Calculated properties

PBEsol gives a neutral arsenic antisite on the thallium site in Sr₂TlAsI₂ [P6̄m2] (24-atom supercell, +0.75% in-plane biaxial strain, (0001)-oriented in the ordered crystal's frame, pure-element reservoirs) (remark: doubtful: it includes the strain energy of another functional's geometry) a defect formation energy of 2.68 eV.
r2SCAN gives a tin-for-antimony substitution (next to 1 Al and 3 In) in In₂AlAsSb₂ [P3m1] (site fraction 1/8) (remark: doubtful) a substitutional energy of 0.86 eV.
PBEsol predicts that a neutral aluminum antisite on the gallium site in Al₂GaAs₃ [Cc] (36-atom cell, μ_i = μ_i(pure element)) has a defect formation energy of -0.26 eV.
MACE-MPA-0 (machine-learned potential) predicts that LiYNCl (112̄0) [R3m] (3.5 Å thick film) has a specific surface energy of 0.88 J m⁻².
Experiment gives HgSe (F-43m) an ionisation energy of 5.8 eV (photoelectric threshold). PBE predicts that the (110) surface of zinc-blende HgSe [F-43m] (15.5 Å film) has an E_vac − E_VBM of 5.29 eV.
PBE+D3(BJ) predicts that a two-dimensional crystal of zinc chloride (ZnCl₂) [R3̄m] (2 ML) has a cleavage energy E_cl of 0.21 J m⁻².
PBE gives a silicon-for-arsenic substitution in silver thioarsenite (Ag₃AsS₃) [R3c] (site fraction 1/4) a total spin moment per cell of 0.925 Bohr magnetons and a maximum local spin moment of 0.218 Bohr magnetons.
PBE predicts that SiGe (001) [C2/c] (d_slab = 8.3 Å, hydrogen termination) has an E_vac − E_CBM of 3.52 eV.
HSE06@PBE predicts that Sr₂InPO₆ (110) [Fm3̄m] (5.4 Å thick film) has a calculated E_g^dir of 3.501 eV.
PET-OMat-S (machine-learned potential) predicts that RuIr₂NiSi₈ [Pmmm] has a bulk modulus B_0 of 170 GPa.
PBEsol gives a fluorine-for-oxygen substitution (site 7 of 8) in NbWTi₂O₈ [Pm] (x_F = 6.25%) a DOS within ~0.4 eV of E_F of 0.386 states/eV per atom.
When HfN (Fm-3m) is measured, the formation enthalpy is -88.2 kcal/mol (B1, 298 K). r2SCAN gives δ-hafnium nitride (remark: doubtful: it includes the strain energy of another functional's geometry) a formation enthalpy of -1.98 eV per atom.
HSEsol predicts that Y₂GaInN₄ [R3̄m] has a calculated E_g^dir of 2.836 eV.
rev-vdW-DF2 predicts that a sheet of 2H-NbSe2 [P63/mmc] (1 layer) has a DOS within ~0.2 eV of E_F of 0.934 states/eV per atom.
PET-OMat-S (machine-learned potential) predicts that ilmenite-type zinc metastannate (0001) (19.1 Å thick film) has a specific surface energy of 0.35 J m⁻².
PBEsol gives La2YNbO7 [Ama2] an atomic volume of 14.0 Å³/atom.